Simulation summary

Crystal	Space group	Case	Functional	Result
Cu3OF4	C2/c	temperature: 300	Boltzmann equation in the hybrid HSE06	phonon ⟨Γ/ω⟩ at room temperature (HSE06, BTE) 2.78 %; off-diagonal fraction κOD/κL at room temperature from phonon Boltzmann transport at the HSE06 level 11.20 %
MgMnTi₃O₈	R3m	-	r²SCAN+U	shear modulus of elasticity 50 GPa; modulus of elasticity in tension 133 GPa
BeGaNS	Pca2₁	-	r2SCAN meta-GGA	theoretical density 4.09 g/cc; signed distance to the hull of all other phases (positive above) 27 meV atom⁻¹; E_coh 4.53 eV per atom
BaCdSnP₂	R3̄m	temperature: 600, bands: hse06, carriers: holes, doping: 19	phonons at Γ and the response to a field (r²SCAN+rVV10)	total (electronic + ionic) dielectric constant passed to AMSET 24.3; effective polar optical phonon energy 28 meV